DFT results

Compound  Space group  System  Method  Remark  Result  lab value
ordered Mg0.5Zn0.5O  R-3m  +0.75% (0001) biaxial strain  SevenNet-l3i5 (machine-learned potential)  -  energy relative to the unstrained structure 1.071 meV/atom; average of the two in-plane principal stresses (tension taken as positive) 2.294 GPa  -
ordered GeS0.25Se0.75  P4/mmm  -  DFT (r2SCAN)  -  formation energy -0.1 eV per atom  -
TaWB2  R-3m  -  DFT (PBE)  -  average volume per atom 12 Å3/atom  -
TaPt2Te6  C2/m  -  rev-vdW-DF2  -  average volume per atom 27 Å3/atom  -
HfW2N3  P2/m  under 10 GPa  DFT (PBEsol)  -  near-Fermi-level density of states (DOS, window half-width ≈ 0.4 eV) 0.500 states/eV per atom  -
HgGeN2  P3m1  at the lattice parameters of CdGeN2  DFT (PBE)  -  near-Fermi-level density of states (DOS, window half-width ≈ 0.2 eV) 0.140 states/eV per atom; avg. Fermi velocity vF 1.792 10⁵ m/s  -
HfS2  P63mc  -  PBE+D3(BJ)  -  formation energy -1.7 eV per atom  -
Tl3AsSe3  R3m  -  DFT (PBEsol)  doubtful: the gap is so narrow that the bands may be inverted  directional harmonic mean hole mass ⟨1/mh*⟩⁻¹ 0.271 m₀  -
HfTiS2Se2  -  2D sheet, biaxial strain ε∥ = -0.8%  PET-OMat-S (machine-learned potential)  -  energy relative to the unstrained structure 1.203 meV/atom; avg. in-plane σ2D (tension > 0) -0.665 N/m  -
LaLuO3  P3m1  -  revPBE  -  formation energy -3.2 eV per atom  -
AgAu2Sn  F-43m  -  DFT (PBEsol)  -  average volume per atom 19 Å3/atom  -
Sc2AlN3  P-3m1  +2% [1-100] uniaxial strain  rSCAN  -  calculated VBM–CBM gap 0.7 eV  -
GeZr4O10  I4/mmm  under 8 GPa  DFT (PBEsol)  -  average volume per atom 10 Å3/atom  -
bct In  -  -  SevenNet-l3i5 (machine-learned potential)  -  elastic tensor component C11 32.97 GPa; elastic tensor component C12 32.27 GPa; elastic tensor component C13 32.63 GPa; elastic tensor component C33 37.74 GPa; elastic tensor component C44 -1.01 GPa  C11 = 44.5 GPa (single crystal, 293 K), C12 = 39.5 GPa (single crystal, 293 K), C13 = 41.51 GPa (bct, single crystal, 300 K), C33 = 45.15 GPa (tetragonal, single crystal, 300 K, adiabatic), C44 = 6.55 GPa (single crystal, 293 K)
alpha-MgCl2  -  -  PBE+D3(BJ)  -  elastic tensor component C33 23.19 GPa; elastic tensor component C44 4.93 GPa; isotropic Poisson ratio (VRH) 0.262  -
TiV2NbO8  C2/m  -  SCAN  doubtful: it includes the strain energy of another functional's geometry  formation energy -3.0 eV per atom  -
Mg2Mn9GaO16  R3m  -  DFT (r2SCAN)  -  net spin moment 1.4 μB/atom  -
YMn6Sn6  P6/mmm  at the lattice parameters of ZrMn6Sn6  DFT (PBEsol)  -  net spin moment 0.9 μB/atom  -
WMoP2As2  Cm  +1% uniaxial strain along [001]  DFT (PBEsol)  -  average volume per atom 16 Å3/atom  -
TaSi5C5Sn  P3  +3% strain along [11-20], no Poisson relaxation  DFT (PBE)  -  average nearest-neighbor distance 2.013 Å; shortest bond length from Ta to its first coordination sphere 2.516 Å; longest Ta–neighbour distance in the first coordination sphere 2.623 Å  -
Rb2OsCl3Br3  Fmm2  -  DFT (PBEsol)  -  formation energy -1.2 eV per atom  -
HfVO4  P-421m  -2% (001) biaxial strain  DFT (PBEsol)  -  lattice parameter a 4.590 Å; c lattice constant 6.181 Å; density 7.485 g/cm³; average nearest-neighbor distance 1.933 Å; shortest bond length from Hf to its first coordination sphere 2.020 Å; longest Hf–neighbour distance in the first coordination sphere 2.107 Å  -
PbSrZrSnO6  P4/mmm  -  mBJ  -  calculated Eg (direct) 3.643 eV  -
ordered Hf0.5Zr0.5O2  P21/c  -  DFT (PBEsol)  -  ΔE (vs. I-4m2 phase) 20.88 meV/atom  -